{"formula": "reaction of Al(N(CH3)2)2* with TaCl5* to form Al(N(CH3)2)2Cl* and TaCl4* on Al-terminated Al3Ta(110)", "xc": "RPBE//rev-vdW-DF2", "remark": "this method puts whole depositions too far uphill; the program warned about an electronic state", "reaction energy at infinite separation of the adsorbed species [eV]": -1.38}
{"formula": "monoclinic zirconium dioxide", "case": "H interstitial complexed with an O vacancy, charge -2, spin 1/2, on the O site with 4 Zr at a mean 2.21 Å, about C1 symmetry, nucleus: Zr with 1 H at 1.98 Å and 6 O at 2.12 to 2.31 Å, 3.28 Å from the atom with the most spin", "xc": "r2SCAN on HSE06 geometries", "remark": "not checked against measurements", "⁹¹Zr quadrupole coupling constant C_Q [MHz]": -14.9}
{"formula": "substitutional N on the O site in amorphous In-Ga-O (In:Ga = 3:1)", "case": "at an O site originally bonded to Ga at 1.95 Å, In at 2.14 Å, In at 2.26 Å, In at 2.45 Å, Fermi level at the conduction band minimum, against ½N2 and ½O2", "xc": "HSE06", "remark": "a learned potential made the glass; not checked against measurements, and a related check on crystals missed; a single hole may be bound too weakly; one site in one model", "formation energy at charge 0 [eV]": 5.02}
{"formula": "additional Na atom in phosphosilicate glass (PSG) containing one P atom for every eight Si atoms", "case": "charge +1, Fermi level at mid-gap, mean over cells' lowest sites", "xc": "r2SCAN+rVV10 on r2SCAN geometries", "remark": "not checked against measurements; the glass is a bond-switching model", "E_sol (ref. bulk Na) [eV]": -2.20, "solution energy relative to a free Na atom [eV]": -3.33}
{"formula": "reaction MoO2Br2* + H* → MoO2Br* + HBr* on the Mo(110) surface", "xc": "r2SCAN+rVV10//rev-vdW-DF2", "remark": "the same calculation in rev-vdW-DF2 missed its lab check; only an estimate, as no saddle converged; the top lies below the separated reactants or products", "transition-state energy relative to the separately adsorbed reactants [eV]": 2.13}
{"formula": "OsAl", "sg": "Pm-3m", "case": "hydrogen trapped by the osmium vacancy, H next to 1 Os and 4 Al", "xc": "PBEsol on rescaled r2SCAN geometries", "remark": "not checked against measurements", "E_b of interstitial H to the vacancy (no ZPE, E_b > 0 for attraction) [eV]": 0.80, "trapping energy of interstitial hydrogen at the vacancy (positive if trapping is favourable, including r2SCAN zero-point energy) [eV]": 0.85}
{"formula": "the reaction Rh(C2H4)2(Cp)* → Rh(C2H4)2* + (Cp)* on Rh(111)", "xc": "rev-vdW-DF2", "remark": "this method puts whole depositions too far uphill", "reaction energy at infinite separation of the adsorbed species [eV]": -1.89}
{"formula": "gaseous tBuSH", "case": "name: tert-butanethiol", "xc": "ωB97M-V without VV10//ωB97X-D3(BJ)", "μ_tot [D]": 1.62}
{"formula": "P21/c HfO2 with 3.12% of the cations replaced by Gd and 3.12% by Nb", "case": "stress-free, one quasi-random Hf30GdNbO64 cell", "xc": "r2SCAN+rVV10", "remark": "not checked against measurements", "shortest lattice parameter of the pseudocubic cell [angstrom]": 5.096, "intermediate pseudocubic lattice constant [angstrom]": 5.194, "pseudocubic long-axis length [angstrom]": 5.260}
{"formula": "Σ9 (110) twist grain boundary in bcc Ta", "xc": "PBEsol+SOC + Landauer transport", "remark": "the same calculation in r2SCAN missed its lab check; may include another fault beside the boundary", "resistance-area product [fΩ m²]": 0.995, "mean electron reflectivity [%]": 63.5, "G/A (Landauer) [×10¹⁵ S/m²]": 0.6382}
{"formula": "amorphous gallium-zinc oxide (1:5 Ga:Zn)", "case": "O atom (bonded to 4 Zn at 1.91 to 2.02 Å) (the lower in coupling of 2 such), defect-free, quenched sample 2", "xc": "r2SCAN", "remark": "such values missed their lab check; a learned potential made the glass", "C_Q (e²qQ/h) of ¹⁷O [MHz]": -1.89, "quadrupolar asymmetry parameter η_Q": 0.73}
{"formula": "Hf-doped wurtzite Al0.67Sc0.33N with Hf on 6.25% of cation sites and charge-compensating vacancies on 2.08% of cation sites", "case": "stress-free, one quasi-random Al28Sc16Hf3N48 cell, uniform polarization reversal through the layered hexagonal structure", "xc": "LDA", "remark": "not checked against measurements", "energy barrier for polarization reversal [meV per formula unit]": 25.4, "reaction energy of polarization switching, E_final − E_initial, without dopant rearrangement [meV per formula unit]": 2.2, "spontaneous polarisation along c, taken as half the switched charge [μC cm⁻²]": 86.8}
{"formula": "F⁻-promoted hydrolytic cleavage of the Si–N bond of Si(NH2)2(OH)-NHSiH3 (a cluster representing silicon nitride) in water", "case": "3 further explicit waters, etchant at 1 mol/L, associative path", "xc": "r2SCAN-D4/SMD//B3LYP-D4", "remark": "this method missed its lab check", "Gibbs free energy of association of the separated reactants into the reactant complex at 25 °C [kJ mol⁻¹]": 7.1, "Gibbs free energy change at 25 °C from the separated reactants to transition state 1 (Si-O bond-forming step) [kJ mol⁻¹]": 66.4, "ΔG for forming the first intermediate, an adduct, from the separate reactants at 25 °C [kJ mol⁻¹]": 48.0, "G(TS2, 2 H transfers) − G(separated reactants) at 25 °C [kJ mol⁻¹]": 44.5, "ΔG(separated reactants → adduct Int2) at 25 °C [kJ mol⁻¹]": -5.5, "Gibbs free energy of the third intermediate (adduct) relative to the separated reactants at 25 °C [kJ mol⁻¹]": 39.4}
{"formula": "ZnTe", "sg": "F-43m", "case": "slip by 1/6[11-2] on (111), in the glide set, beside an intrinsic fault, as in twinning", "xc": "HSE06 on r2SCAN geometries", "remark": "not checked against measurements", "unstable stacking energy measured from the perfect lattice, with relaxation only perpendicular to the slip plane [mJ/m²]": 620, "total fault energy after complete slip with respect to the perfect lattice (normal relaxation only) [mJ/m²]": 19.4}
{"formula": "monoclinic HfO2", "sg": "P21/c", "case": "P on Hf's site, net spin 1 μB at charge 0 and 0 μB at charge -1", "xc": "r2SCAN", "remark": "one charge is never the lowest (negative U); the host also self-traps holes; such energies were too low in their lab check", "classical (Franck-Condon) emission energy for radiative hole capture at charge -1 [eV]": 0.88, "vertical valence-band-to-defect transition energy, initial charge 0 [eV]": 3.28}
{"formula": "F at the asymmetric 70° grain boundary (10 -6 -4 1)/(8 -6 -2 -9) in hcp Ru", "case": "lowest arrangement found, 7.94 solute atoms per nm²", "xc": "PBEsol + Landauer transport", "remark": "the same calculation in r2SCAN missed its lab check on pure metals' clean boundaries; the solute changed the boundary's structure; a lower structure may exist", "solute-induced increase in specific grain boundary resistance [fΩ m²]": 0.373, "resistance-area product [fΩ m²]": 1.14, "mean probability of electron backscattering into the (10 -6 -4 1) grain for incidence from that grain [%]": 61.8, "mean probability of electron backscattering into the (8 -6 -2 -9) grain for incidence from that grain [%]": 66.4, "G/A (Landauer) [×10¹⁵ S/m²]": 0.5641}